Simulation summary

| Crystal | Symmetry | Functional | Minimum direct energy gap less the fundamental gap with the dielectric-dependent hybrid DD-r²SCANH [eV] |
|---|---|---|---|
| CaHF | Pnma | DD-r2SCANH | 0.33 |